DFT results

## W at the Σ19(331)[1-10] STGB in fcc Cu, on an Cu site in the boundary plane, one solute per 1.11 nm²
DFT (r2SCAN) results
remark: this method missed its lab check
dopant or impurity segregation energy, bulk Cu substitutional site as zero (negative if trapped): -0.13 eV

## Sn-segregated Cu(001)/TiN(001) coincidence interface, solute on an Cu site 3.0 Å from the interface, one per 0.83 nm², 13:9 cell match, 33.7° rotation, TiN strain 1.5% and 1.5%
DFT (r2SCAN) results
remark: not checked against measurements; an idealized interface, with no sites tried inside the TiN
dopant or impurity segregation energy, bulk Cu substitutional site as zero (negative if trapped): -0.34 eV

## W-segregated Cu(111)/Ru(0001) coincidence interface, one impurity atom per 0.72 nm², near-coincidence match of 13:12 surface cells, in-plane rotation 16.1°, misfit accommodated by straining the ruthenium -2.7% and -2.7%
DFT (r2SCAN) results
remark: not checked against measurements; an idealized interface, with no sites tried inside the Ru
impurity segregation energy from substitutional solution in bulk copper, energetically most favourable site (negative if bound): -1.41 eV